formula, symmetry, functional, remark, maximum zone-center phonon frequency (no LO-TO splitting) [cm⁻¹]
tungsten monophosphide (WP), "P-6m2, No. 187", vdW-DF-C09, without LO-TO splitting, 403